Simulation summary

compound & system & theory & remark & reaction enthalpy at 298 K [kJ/mol] \\
\hline
gas-phase activation of HBr by Ir(acac)(CO) to give the oxidative-addition product IrH(acac)Br(CO) & acac: acetylacetonate & r2SCAN-D4//ωB97X-D3(BJ) & the same calculation in ωB97M-V missed its lab check on transition metals' reaction enthalpies & -229.0 \\
InCp + N2H4 → In(NH2NH) + CpH (gas phase) & - & PBE0-D3(BJ)//ωB97X-D3(BJ) & - & 114.0 \\